First-principles data

compound & symmetry & system & functional & remark & substitution energy [eV] \\
\hline
K1 S2 Sc1 & R-3m, No. 166 & P-for-S substitution (P(S)), 1 out of 14 & r²SCAN & - & 3.41 \\
C1 Mg1 Ni2 Ru1 & P4/mmm, No. 123 & Co-for-Ru substitution (Co(Ru)), 1 out of 6 & GGA-PBEsol & - & -0.01 \\
Mg1 Ni2 O6 Sb1 & R3, No. 146 & Pd-for-Ni substitution (Pd(Ni)) (site 2 of 2), 1 out of 8 & GGA-PBEsol & - & 1.20 \\
wolframite-type indium orthoniobate & - & Al-for-In substitution (Al(In)), 1 out of 4 & GGA-PBEsol & - & -2.93 \\
Ba1 Ca1 Pb1 & Pnma, No. 62 & In-for-Pb substitution (In(Pb)), 1 out of 8 & vdW-DF2 & doubtful: it includes the strain energy of another functional's geometry & 0.89 \\
Cu1 Ga1 Mg2 S4 & I-42m, No. 121 & As-for-S substitution (As(S)), 1 out of 16 & HSE & doubtful: the cell isn't fully relaxed & 2.71 \\
D019 MoIr3 & - & Cr-for-Mo substitution (Cr(Mo)), 1 out of 6 & HSE & doubtful: it includes the strain energy of another functional's geometry & 1.97 \\
Al6 C3 N2 & R-3m, No. 166 & Pt-for-Al substitution (Pt(Al)) (next to 1 C and 3 N), 1 out of 24 & SCAN+rVV10 & doubtful: it includes the strain energy of another functional's geometry & 5.88 \\
Cd2 Hg1 Se1 Te2 & Cmc21, No. 36 & Bi-for-Se substitution (Bi(Se)), 1 out of 6 & PET-OMat-S (machine-learned potential) & - & 1.63 \\
O7 Sr1 V3 & Pmmn, No. 59 & Nb-for-vanadium substitution (Nb(V)) (9-fold site), 1 out of 12 & HSE & doubtful: it includes the strain energy of another functional's geometry & 0.64 \\
TiS3 (titanium trisulphide) & P21/m, No. 11 & Co-for-Ti substitution (Co(Ti)), 1 out of 8 & r²SCAN & doubtful: it includes the strain energy of another functional's geometry & 4.82 \\
Mg1 O4 V2 & I41/amd, No. 141 & Ru-for-vanadium substitution (Ru(V)), 1 out of 8 & r²SCAN & doubtful: the reference from which the result counts may be unsound & 3.92 \\
Ir1 Y1 Zn1 & Cmcm, No. 63 & Pt-for-Ir substitution (Pt(Ir)), 1 out of 12 & HSE & doubtful: it includes the strain energy of another functional's geometry & -0.99 \\
As2 B1 K3 & C2/c, No. 15 & S-for-As substitution (S(As)), 1 out of 8 & r2SCAN+D3(BJ)-ATM & doubtful: it includes the strain energy of another functional's geometry & -0.49 \\
Al1 Ir1 Rh1 Zn1 & F-43m, No. 216 & Ag-for-Rh substitution (Ag(Rh)), 1 out of 8 & r2SCAN+rVV10 & doubtful & 1.42 \\
Al1 Hf3 N2 & P63/mmc, No. 194 & Zn-for-Al substitution (Zn(Al)), 1 out of 8 & r²SCAN & - & 0.92 \\
SrIn6Ga2 & P4/mmm & Ge substituting for Ga, 1 in 8 & r²SCAN & - & 0.14 \\
alpha-titanium & - & substitutional Au (Au(Ti)), 1 out of 36 & r²SCAN & - & -0.81 \\
ordered PbS0.625Se0.375 & P2/m, No. 10 & P-for-Se substitution (P(Se)) (site 1 of 2), 1 out of 6 & PET-OMat-S (machine-learned potential) & - & 1.62 \\
TiCuAl & I4mm & Ag substituting for Cu, 1 in 9 & SevenNet-l3i5 (machine-learned potential) & - & 0.61 \\
ferroelectric LiNbO3 & R3c & Ag substituting for Li, 1 in 8 & mBEEF & doubtful: it includes the strain energy of another functional's geometry & 4.38 \\
In1 Sb1 Se4 & P2/m, No. 10 & S-for-Se substitution (S(Se)) (next to 2 In, 1 Sb and 1 Se), 1 out of 16 & DFT-LDA & - & -0.13 \\
Cu2CdSiSe4 & I-42m & N substituting for Se, 1 in 16 & SevenNet-l3i5 (machine-learned potential) & - & 1.36 \\
As3 In6 P2 Sb1 & P-4m2, No. 115 & Se-for-Sb substitution (Se(Sb)), 1 out of 4 & PET-OMat-S (machine-learned potential) & - & -0.91 \\